1. Hf₃SSe₃Te₂ (#156), neutral S vacancy, 36-site supercell, all Δμ = 0 relative to the elemental phases: rVV10 E_form 4.5 eV
2. Zn₄IrY (#216), neutral Zn on the Ir site, 24-site supercell, all Δμ = 0 relative to the elemental phases: vdW-DF-cx (remark: doubtful: it includes the strain energy of another functional's geometry) E_form 2.6 eV
3. Hf₄O (#221), neutral O vacancy, 40-site supercell, μ_Hf at the Hf-rich limit: DFT-PBEsol E_form 0.3 eV
4. Mo₃NbTa₄ (#47), neutral Ta on the Nb site, 32-site supercell, all Δμ = 0 relative to the elemental phases: PET-OMAD-S (machine-learned potential) E_form 0.0 eV
5. LaCsTe₂ (#166), neutral La vacancy, 28-site supercell, all Δμ = 0 relative to the elemental phases: PET-OMat-S (machine-learned potential) E_form 7.2 eV
6. Ga₃AuBa₂Ge₄ (#115), neutral Au on the Ga site (5-fold site), 40-site supercell, all Δμ = 0 relative to the elemental phases: PET-OMat-S (machine-learned potential) E_form -0.6 eV
7. NiCo₂ScC (#123), neutral C vacancy, 30-site supercell, all Δμ = 0 relative to the elemental phases: DFT-r2SCAN (remark: doubtful: it includes the strain energy of another functional's geometry) E_form -0.4 eV
8. Pt5Se9Te (P3m1), neutral Se vacancy (site 2 of 9), 60-atom cell, from the pure elements: PET-MAD-S 1.6 (machine-learned potential) (remark: doubtful: it includes the strain energy of another functional's geometry) E_form 2.2 eV
9. AgNi₄La₂P₃ (#115), neutral interstitial Ni, 30-site supercell, all Δμ = 0 relative to the elemental phases: r2SCAN+rVV10 E_form 1.2 eV
10. HfZrTa4 (F-43m), neutral Hf-on-Ta antisite, 24-atom cell, from the pure elements: BEEF-vdW (remark: doubtful: it includes the strain energy of another functional's geometry) E_form 0.6 eV
11. Sc4As3Se (Cmmm), neutral As vacancy (site 2 of 2), 32-atom cell, from the pure elements: DFT-PBEsol E_form 3.3 eV
12. Zn₅Hg₂Se₂Te₅ (#1), neutral Hg vacancy (next to 1 Se and 3 Te), 28-site supercell, all Δμ = 0 relative to the elemental phases: r2SCAN+D3(BJ)-ATM E_form 1.5 eV
13. In₆Pd (#123), neutral In vacancy (site 1 of 3), 28-site supercell, μ_Pd at the Pd-rich limit: DFT-HSE06 (remark: doubtful: it includes the strain energy of another functional's geometry) E_form 0.0 eV
14. V₂Zr₃Ge₃ (#193), neutral interstitial Zr, 32-site supercell, all Δμ = 0 relative to the elemental phases: DFT-HSE06 (remark: doubtful: it includes the strain energy of another functional's geometry) E_form 3.8 eV
15. V3Pd2 (I4/mmm), neutral V vacancy (13-fold site), 25-atom cell, V-rich: SevenNet-0 (machine-learned potential) E_form 1.7 eV
16. Pt₇HfCa₂P₃ (#119), neutral Pt vacancy (site 4 of 4), 26-site supercell, all Δμ = 0 relative to the elemental phases: PET-OMat-S (machine-learned potential) E_form 1.7 eV
17. PtCrMo₂N (#123), neutral Pt vacancy, 30-site supercell, all Δμ = 0 relative to the elemental phases: PET-OMat-S (machine-learned potential) E_form 3.1 eV
18. In₅PtBa (#123), neutral In vacancy (3-fold site), 28-site supercell, all Δμ = 0 relative to the elemental phases: DFT-HSE06 (remark: doubtful: it includes the strain energy of another functional's geometry) E_form 0.9 eV
19. Mg3Ga2O6 (R3m), neutral O vacancy (site 3 of 6), 33-atom cell, from the pure elements: r2SCAN+D4 E_form 4.4 eV
20. MgCdZnS3 (Cm), neutral Cd vacancy, 36-atom cell, from the pure elements: PET-OMat-S (machine-learned potential) E_form 4.0 eV
21. ordered W₀.₇₅Mo₀.₂₅SSe₀.₅Te₀.₅ (#156), neutral Se on the S site (site 3 of 4), 48-site supercell, all Δμ = 0 relative to the elemental phases: r2SCAN+D3(BJ) E_form 0.5 eV
22. body-centered cubic strontium, neutral single vacancy, 32-site supercell, all Δμ = 0 relative to the elemental phases: DFT-PBEsol E_form 1.0 eV
23. Sn₂Ge₅Se₂Te₅ (#8), neutral Te vacancy (site 1 of 5), 42-site supercell, all Δμ = 0 relative to the elemental phases: r2SCAN+SOC (remark: doubtful: it includes the strain energy of another functional's geometry) E_form 2.2 eV
24. WTiMo2S8 (Imm2), neutral Ti-on-Mo antisite, 24-atom cell, from the pure elements: DFT (LDA) (remark: doubtful: it includes the strain energy of another functional's geometry) E_form -0.2 eV